Simulation summary

r2SCAN ΔSCF gives a Ta atom (bonded to 1 C at 1.95 Å and 4 N at 2.05 to 2.70 Å; bonded to the added C; 0.3 Å outside the electrode's outer plane) at C on O's site (2.2 Å into the monoclinic HfO2(001) from the electrode's outer plane) in a stack of m-HfO₂(001) between two TaN(001) contacts (remark: atoms' shifts narrowly missed their lab check; one small model of the interface; the stack has a lower, rebuilt form) a Ta 4f binding energy relative to gas-phase TaF₅ (solid referenced to the Fermi level, gas to the vacuum level) of -12.03 eV and a ΔBE of Ta 4f (reference: mean line inside the electrode, defect absent) of -0.09 eV.